compound; space group; case; method; remark; energy of formation [eV per atom]
AuNiPd4Sn2; Amm2, #38; -; MACE-MPA-0 (machine-learned potential); -; -0.34
AsNdPRu2; I4mm, #107; -; DFT-PBEsol; -; -0.91
GeIr2Si; P4/nmm, #129; -; rSCAN; doubtful: it includes the strain energy of another functional's geometry; -0.26
CaVSe3; Pnma; -; hybrid DFT (HSE06); -; -1.27
Pt3Ni2; P-1; spins ferromagnetic; hybrid DFT (HSE06); -; -0.29
Ag2AuInSn4; P-3m1, #164; -; DFT (r2SCAN); -; 0.05
CoGe8Pt; C222, #21; -; DFT-PBEsol; -; -0.14
Pb2Cd6Se4Te3S; Fmm2; -; hybrid DFT (HSE06); -; -0.57
AgCuIn2Se2Te2; C2, #5; -; DFT (r2SCAN); -; -0.44
Cs2CaSnO4; P1; -; vdW-DF; doubtful: it includes the strain energy of another functional's geometry; -1.99
AsGaInSb; Pmm2, #25; -; hybrid DFT (HSE06); doubtful: it includes the strain energy of another functional's geometry; -0.29
GeSc4Se8Sn; R3m, #160; -; MACE-MPA-0 (machine-learned potential); -; -1.22